Computed values

Formula & Space group & Case & Theory & Remark & Result \\
\hline
CaSn$_{2}$O$_{3}$ & Pnma & - & r²SCAN+rVV10 & - & volume 17.9 Å³/atom \\
Ag$_{5}$(PO$_{4}$)Se & P4/nmm & (100) facet, terminated by 2 Ag over O, from the bulk band edges & HSE06 & - & ionization energy 5.54 eV \\
AgTaO$_{3}$ & P4/mbm & (100) facet, terminated by O over AgTaO, from the bulk band edges & r2SCAN & - & ionization energy 6.38 eV \\
Ge$_{2}$O$_{3}$(SO$_{4}$) & Pmn2$_{1}$ & - & r²SCAN+rVV10 & - & theoretical least direct gap 4.19 eV \\
YSc$_{3}$(BO$_{3}$)$_{4}$ & R32 & (11$\bar{2}$3) facet, terminated by a half layer of O over a half layer of Sc, B, 2 O, 2 O (out of 3 O), a half layer of B, Sc, 2 O, 2 O and B, from the bulk band edges & r2SCAN & - & electron affinity 1.93 eV \\
Gd$_{x}$Sc$_{1-x}$AlO$_{3}$ (x = 0.75) & Pnma & random substitutional alloy & r2SCAN & - & volume 10.2 Å³/atom \\
YRu4P12 & Im-3 & (110) surface, ending in half a plane of P over 2 P & r2SCAN & - & work function 4.64 eV \\
4H-SiC & P63mc & Si on C's site next to interstitial N & r2SCAN & Si_C–N_i(+3) can rearrange into a lower defect; Si_C–N_i can rearrange into a lower defect; N_i can rearrange into a lower defect & binding energy (positive if they attract) (Si_C(+1) + N_i(+2) → Si_C–N_i(+3)) 2.67 eV \\